Computed values

r²SCAN gives the N interstitial (N_i) in silica [C2/m, no. 12] a binding energy (BE) of one additional N atom of -4.70 eV, a relaxation volume of one N interstitial of -4.1 Å³ and a N-induced change in net cell magnetic moment (one atom added) of 3 Bohr magnetons.
r²SCANh gives Ca7ZnIn16O32 [P-43m, no. 215] an atomic volume of 14 Å³ per atom.
r²SCAN predicts that Hf4NbN5 [R3m, no. 160] has an atomic volume of 11 Å³ per atom.
r²SCAN+rVV10 predicts that a neutral Te vacancy defect (VTe) in AuTeSe [P2/c, no. 13] (Te-rich regime) has an E_form of 1.1 eV.